## an isolated pair of neutral Ba and Ir atoms, lowest electronic state found, the interaction energy over the bare nuclei's repulsion
scalar-relativistic r2SCAN results
remark: not checked against measurements; lacks spin-orbit coupling, which matters here
φ(r = 1.2 Å): 0.00245
φ(r = 1.3 Å): 0.00163
φ(r = 1.4 Å): 0.00106
φ(r = 1.5 Å): 0.000662
φ(r = 1.6 Å): 0.000381
φ(r = 1.8 Å): 5.31e-05

## free pair of neutral helium and chromium atoms, interaction energy as a fraction of the bare internuclear repulsion, lowest state identified
scalar-relativistic r2SCAN results
remark: not checked against measurements
φ(r = 0.25 Å): 0.268
φ(r = 0.3 Å): 0.214
φ(r = 0.35 Å): 0.171
φ(r = 0.4 Å): 0.138
φ(r = 0.45 Å): 0.112
φ(r = 0.5 Å): 0.0926

## free pair of neutral nitrogen and krypton atoms, interaction energy as a fraction of the bare internuclear repulsion, lowest state identified
scalar-relativistic r2SCAN results
remark: not checked against measurements
φ(r = 0.125 Å): 0.406
φ(r = 0.15 Å): 0.351
φ(r = 0.2 Å): 0.270
φ(r = 0.25 Å): 0.218
φ(r = 0.3 Å): 0.176
φ(r = 0.35 Å): 0.141

## free pair of neutral lutetium and tungsten atoms, interaction energy as a fraction of the bare internuclear repulsion, lowest state identified
scalar-relativistic r2SCAN results
remark: not checked against measurements
φ(r = 0.4 Å): 0.0528
φ(r = 0.45 Å): 0.0414
φ(r = 0.5 Å): 0.0324
φ(r = 0.6 Å): 0.0198
φ(r = 0.7 Å): 0.0123
φ(r = 0.8 Å): 0.00793

## an isolated pair of neutral Cu and Re atoms, lowest electronic state found, the interaction energy over the bare nuclei's repulsion
scalar-relativistic r2SCAN results
remark: not checked against measurements; lacks spin-orbit coupling, which matters here
φ(r = 1 Å): 0.00476
φ(r = 1.1 Å): 0.00320
φ(r = 1.2 Å): 0.00216
φ(r = 1.3 Å): 0.00145
φ(r = 1.4 Å): 0.000970
φ(r = 1.5 Å): 0.000639

## an isolated pair of neutral Pd and Cs atoms, lowest electronic state found, the interaction energy over the bare nuclei's repulsion
scalar-relativistic r2SCAN results
remark: not checked against measurements
φ(r = 0.35 Å): 0.0889
φ(r = 0.4 Å): 0.0706
φ(r = 0.45 Å): 0.0575
φ(r = 0.5 Å): 0.0474
φ(r = 0.6 Å): 0.0321
φ(r = 0.7 Å): 0.0217

## an isolated pair of neutral Cl and Tl atoms, lowest electronic state found, the interaction energy over the bare nuclei's repulsion
scalar-relativistic r2SCAN results
remark: not checked against measurements; lacks spin-orbit coupling, which matters here
φ(r = 1.6 Å): 0.000833
φ(r = 1.8 Å): 0.000157
φ(r = 2 Å): -0.000222
φ(r = 2.2 Å): -0.000429

## free pair of neutral helium and manganese atoms, interaction energy as a fraction of the bare internuclear repulsion, lowest state identified
scalar-relativistic r2SCAN results
remark: not checked against measurements
φ(r = 1.2 Å): 0.00947
φ(r = 1.3 Å): 0.00697
φ(r = 1.4 Å): 0.00529
φ(r = 1.5 Å): 0.00415
φ(r = 1.6 Å): 0.00337
φ(r = 1.8 Å): 0.00242

## free pair of neutral copper and rhodium atoms, interaction energy as a fraction of the bare internuclear repulsion, lowest state identified
scalar-relativistic r2SCAN results
remark: not checked against measurements
φ(r = 2.2 Å): -0.000259

## an isolated pair of neutral O and Ar atoms, lowest electronic state found, the interaction energy over the bare nuclei's repulsion
scalar-relativistic r2SCAN results
remark: not checked against measurements
φ(r = 2.4 Å): 0.000146
φ(r = 2.6 Å): 4.17e-05
φ(r = 2.8 Å): -3.18e-06

## free pair of neutral indium and hafnium atoms, interaction energy as a fraction of the bare internuclear repulsion, lowest state identified
scalar-relativistic r2SCAN results
remark: not checked against measurements; lacks spin-orbit coupling, which matters here
φ(r = 1.1 Å): 0.00365
φ(r = 1.2 Å): 0.00262
φ(r = 1.3 Å): 0.00189
φ(r = 1.4 Å): 0.00136
φ(r = 1.5 Å): 0.000983
φ(r = 1.6 Å): 0.000704

## free pair of neutral lithium and krypton atoms, interaction energy as a fraction of the bare internuclear repulsion, lowest state identified
scalar-relativistic r2SCAN results
remark: not checked against measurements
φ(r = 1.4 Å): 0.00730
φ(r = 1.5 Å): 0.00537
φ(r = 1.6 Å): 0.00393
φ(r = 1.8 Å): 0.00208
φ(r = 2 Å): 0.00112
φ(r = 2.2 Å): 0.000637

## an isolated pair of neutral Co and Y atoms, lowest electronic state found, the interaction energy over the bare nuclei's repulsion
scalar-relativistic r2SCAN results
remark: not checked against measurements; r2SCAN's free Co atom has a configuration that isn't the lowest in CCSD(T)
φ(r = 0.9 Å): 0.00990
φ(r = 1 Å): 0.00642
φ(r = 1.1 Å): 0.00414
φ(r = 1.2 Å): 0.00258
φ(r = 1.3 Å): 0.00151
φ(r = 1.4 Å): 0.000791

## free pair of neutral cesium and rhenium atoms, interaction energy as a fraction of the bare internuclear repulsion, lowest state identified
scalar-relativistic r2SCAN results
remark: not checked against measurements
φ(r = 0.9 Å): 0.00773
φ(r = 1 Å): 0.00547
φ(r = 1.1 Å): 0.00389

## free pair of neutral calcium and iron atoms, interaction energy as a fraction of the bare internuclear repulsion, lowest state identified
scalar-relativistic r2SCAN results
remark: not checked against measurements
φ(r = 1.1 Å): 0.00527
φ(r = 1.2 Å): 0.00346
φ(r = 1.3 Å): 0.00222
φ(r = 1.4 Å): 0.00137
φ(r = 1.5 Å): 0.000784
φ(r = 1.6 Å): 0.000431

## free pair of neutral argon and thallium atoms, interaction energy as a fraction of the bare internuclear repulsion, lowest state identified
scalar-relativistic r2SCAN results
remark: not checked against measurements
φ(r = 0.7 Å): 0.0232
φ(r = 0.8 Å): 0.0161
φ(r = 0.9 Å): 0.0114